DFT results

| Formula | Space group | System | Theory | m_e* [mₑ] |
|---|---|---|---|---|
| Ag2CdSiS2Se2 | C2, no. 5 | -0.8% uniaxial strain along [010] | HSE06 | 0.18 |
| N | P-1 | +1.5% uniaxial strain along [010] | HSE06+D3(BJ) | 1.21 |